Calculated properties

Formula, Symmetry, System, Theory, Remark, Result
wurtzite ZnO, -, "N-for-O substitution, charge +1, spin 1, about C1 symmetry, nucleus: Zn with 3 O at 1.93 to 1.96 Å and 1 N at 2.01 Å, 2.01 Å from the atom with the most spin, mean of 2 alike", PBEsol on HSE06 geometries, "this charge is never the stable one; the sign means little, as η is near 1", zinc-67 nuclear quadrupole coupling constant (NQCC) 5.70 MHz
ZnGaInO₄, P2/m, "In monovacancy, Ga and Zn ordered in rows, charge -1, spin 1, on the In site with 6 O at a mean 2.19 Å, about C2h symmetry, nucleus: Zn with 5 O at 1.96 to 2.21 Å, 2.02 Å from the atom with the most spin, mean of 2 alike", DD-PBE0 on HSE06 geometries, this charge is never the stable one, zinc-67 nuclear quadrupole coupling constant (NQCC) -7.78 MHz; Voronoi spin population of the atom 0.007 electrons